Calculated properties

LAK on r²SCAN geometries predicts that an O atom (bonded to 1 In and 3 Zn; 3.20 Å from the defect) at interstitial H (charge -1; as a hydroxyl; nearest metals Zn at 2.4 Å, Zn at 2.4 Å, Zn at 2.4 Å, Zn at 2.6 Å and Zn at 2.7 Å) in amorphous InZnO_x (In/Zn = 1/5) (remark: such values missed their lab check; a learned potential made the glass; metals trap two of the electrons, and in HSE06 such forms are almost never as stable as charge +1; includes a lasting rearrangement of the glass) has a quadrupole coupling C_Q of ¹⁷O of 1.65 MHz.
LAK on r²SCAN geometries predicts that an O atom (bonded to 3 In and 1 Zn; to 2 In and 1 Zn without the defect; 3.81 Å from the defect) at an O vacancy holding one H (charge +1; as H on metal; the missing O was bonded to 4 In; nearest metals In at 2.0 Å, In at 2.5 Å, In at 2.6 Å, In at 3.4 Å and In at 4.2 Å) in amorphous mixed oxide of indium, gallium and zinc in the atomic proportions 10:1:1 (remark: such values missed their lab check; a learned potential made the glass) has a quadrupole coupling C_Q of ¹⁷O of 2.50 MHz.
HSE06 on r²SCAN geometries gives an O atom (bonded to 2 Ga and 1 Zn; 3.15 Å from the defect) at an O vacancy (charge +2; the missing O was bonded to 3 Ga; nearest metals Ga at 1.8 Å, Ga at 1.8 Å, Ga at 2.3 Å, Zn at 3.3 Å and Zn at 3.4 Å) in amorphous Ga-Zn oxide (Ga:Zn = 1:1) (remark: such values missed their lab check; a learned potential made the glass; includes a lasting rearrangement of the glass; the sign means little, as η is near 1) a quadrupole coupling C_Q of ¹⁷O of 5.56 MHz.
LAK on r²SCAN geometries predicts that an O atom (bonded to 3 In and 1 Zn; 2.34 Å from the defect) at an O vacancy (charge 0; the missing O was bonded to 3 In and 1 Zn; nearest metals Zn at 1.8 Å, In at 1.8 Å, In at 2.5 Å, In at 2.7 Å and Zn at 3.8 Å) in amorphous InZnO_x (In/Zn = 2/1) (remark: such values missed their lab check; a learned potential made the glass) has a quadrupole coupling C_Q of ¹⁷O of -2.06 MHz.